| compound | space group | case | functional | remark | result |
|---|---|---|---|---|---|
| rutile O2Sn | No. 136 | vacancy–nitrogen complex (V_{O}–N_{O}) | r²SCAN | at or just beyond a band edge in HSE06 | (+1/-1) charge transition level above the VBM 2.05 eV |
| 3C-CSi | No. 216 | boron–aluminum complex (B_{Si}–Al_{Si}) | HSE | - | total magnetic moment in charge state 0 0 Bohr magnetons; total magnetic moment in charge state -1 1 Bohr magnetons; total magnetic moment in charge state -2 0 Bohr magnetons |
| Al2BiSe4 | No. 126 | chlorine at the selenium position (Cl_{Se}) | r2SCAN+rVV10 with HSE06 band edges | - | emission FWHM at 300 K for hole capture in charge state 0 0.47 eV |
| L12 Al3Sc | - | dilute Ca solute | r²SCAN | it replaces Sc; with a chemical potential of -1.92 eV for the replaced atom | solution energy relative to the elemental solute -0.50 eV |